DFT results

bare TiN(100) versus amorphous SiO2 with 4.1 OH per nm², initial uptake of MoOCl4 after the inhibitor ethanol (100 Pa; a full layer wherever it stays), precursor at 10 Pa by transition-state theory on rev-vdW-DF2//r²SCAN+rVV10 (no better than guessing on published processes) (remark: this method missed its lab check on sticking probabilities; first steps on ideal surfaces, not a film's selectivity; one patch of a glass that a learned potential made; the limits are for a further step that takes 1 s or no time; the slab has a lower form; this approach missed its lab check on selectivity; uptake on TiN(100) is rough) → lower limit of log10 of the uptake rate on TiN(100) over that on SiO2 (250 °C) -6.4, lower limit of log10 of the uptake rate on TiN(100) over that on SiO2 (400 °C) -8.0, upper limit of log10 of the uptake rate on TiN(100) over that on SiO2 (250 °C) 0.1, upper limit of log10 of the uptake rate on TiN(100) over that on SiO2 (400 °C) -0.1